Computed values

PbGe₅₁ [R3, no. 146], (011̄2) surface by r²SCAN -> E_surf 1.09 J m⁻²
WMn₄Pb₄ [C2/m, no. 12] by r²SCAN -> net magnetization 1.62 μ_B/atom
Rh2Ge3Te3 [R-3], (10-11) surface by r2SCAN+rVV10 (remark: may be polar) -> E_surf 0.94 J m⁻²
Mg2HfTiN4 [C2] by r2SCAN+rVV10 -> G-modulus 151 GPa, modulus of elasticity in tension 358 GPa
KSc4As3Te2 [P63/mmc] by r²SCAN -> formation enthalpy -1.50 eV atom⁻¹
Zr₃SiC [Cmcm, no. 63], (023) surface by r²SCAN -> E_surf 2.15 J m⁻²
CsRaBiTeO₆ [P4₂/mmc, no. 131] by r²SCAN (remark: with spin-orbit coupling) -> decomposition energy ΔEd (compound minus competing phases) 31 meV/atom
Ba₃SrIn₄O₁₀ [P4₂/mmc, no. 131] by r²SCAN -> volume 15.9 Å^3/atom
Hf₃Os₂Pd₂ [I4/mmm, no. 139] by PBEsol -> net magnetization 0.00 μ_B/atom
NiPt₂ [P3̄m1, no. 164], (0001) surface by r2SCAN+rVV10 -> E_surf 1.53 J m⁻²
Zr₂₅Pd₃Ge₁₂ [Ama2, no. 40] by r²SCAN -> mass density 7.24 g cm⁻³, decomposition energy ΔEd (compound minus competing phases) 39 meV/atom, cohesion energy 5.80 eV atom⁻¹, DOS(EF) 0.64 per eV per atom
Ca₇La₁₆BeSn₈O₄₈ [R3, no. 146] by HSE06 -> mass density 6.16 g cm⁻³